First-principles data

| crystal | symmetry | system | theory | remark | result |
|---|---|---|---|---|---|
| calcium molybdenum oxide CaMo₂O₅ | P2₁/m, monoclinic | +3% equibiaxial strain in (100) | GGA-PBEsol | doubtful: it relaxed to a cell whose proportions differ from the given one's by over 8% | lowest zone-center optical phonon frequency (negative if imaginary) 30.76 1/cm |
| magnesium mercury zinc telluride MgHg₂ZnTe₄ | R3m, rhombohedral | - | PET-OMAD-S (machine-learned potential) | - | lowest zone-center optical phonon frequency (negative if imaginary) 13.65 1/cm |
| calcium cobalt oxide CaCo₂O₆ | P3̄1m, trigonal | +2.25% [112̄0] uniaxial strain, lateral dimensions fixed | PET-OMat-S (machine-learned potential) | - | lowest zone-center optical phonon frequency (negative if imaginary) 163.0 1/cm |
| Sn₃S₄Se₂ | C2/m, monoclinic | uniaxial [010] strain of -1.5% | HSE06+D3(BJ) | - | lowest zone-center optical phonon frequency (negative if imaginary) 50.90 1/cm |
| intermetallic Mg₅PdAl | P4/mmm, tetragonal | - | PET-OMat-S (machine-learned potential) | - | lowest zone-center optical phonon frequency (negative if imaginary) 117.5 1/cm |
| Ta3NbW4 | Cmmm | - | PET-MAD-S 1.6 (machine-learned potential) | - | lowest zone-center optical phonon frequency (negative if imaginary) 114.3 1/cm |
| RhBr₃ (rhodium(III) bromide) | C2/m, monoclinic | P = 2 GPa | HSE06+D3 | - | lowest zone-center optical phonon frequency (negative if imaginary) 79.60 1/cm |
| SiGe₄C | P3m1, trigonal | P = 3 GPa | GFN1-xTB (tight binding) | - | lowest zone-center optical phonon frequency (negative if imaginary) 42.97 1/cm |
| MgZn₄S₄Te | R3m, rhombohedral | - | GGA-PBEsol | - | lowest zone-center optical phonon frequency (negative if imaginary) 32.87 1/cm |
| BeZnSn₂Sb₃P | P1, triclinic | - | PET-OMat-S (machine-learned potential) | - | lowest zone-center optical phonon frequency (negative if imaginary) 60.24 1/cm |
| chalcopyrite copper aluminum diselenide | - | uniaxial [110] strain of +2.25% | LC-ωPBE | - | lowest zone-center optical phonon frequency (negative if imaginary) 66.72 1/cm |
| niobium aluminum carbide Nb₂AlC | R3̄m, rhombohedral | - | HSE | - | lowest zone-center optical phonon frequency (negative if imaginary) 169.2 1/cm |
| rhombohedral nickel carbide | - | +2.4% biaxial strain in (0001), no Poisson relaxation | r²SCAN | - | lowest zone-center optical phonon frequency (negative if imaginary) 124.9 1/cm |
| LiAgGa2Se4 | I-4 | - | MACE-MPA-0 (machine-learned potential) | - | lowest zone-center optical phonon frequency (negative if imaginary) 43.46 1/cm |
| B2BrI5 | Pm | at 8 GPa | rVV10 | - | lowest zone-center optical phonon frequency (negative if imaginary) 54.44 1/cm |
| Sr₂ZnTe₂F₂ | P4̄m2, tetragonal | +1.2% equibiaxial strain in (100) | r²SCAN | - | lowest zone-center optical phonon frequency (negative if imaginary) 62.64 1/cm; orientationally averaged electronic relative permittivity εr,∞ 5.137; directionally averaged long-wavelength refractive index 2.267 |